First-principles data

| formula | symmetry | case | functional | remark | largest persistent d-electron local moment in the paramagnet [μB] | instantaneous d-shell moment (maximum over sites) [μB] |
|---|---|---|---|---|---|---|
| Ni | Fm-3m | W substituting for Ni, 1 in 27 | PBEsol+DMFT | - | 0.300 | 1.039 |
| TiMn2O6 | P-31m | neutral vacancy on the manganese sublattice (V_Mn), 27-atom cell | PBEsol+DMFT | not the ground state | 2.841 | 3.078 |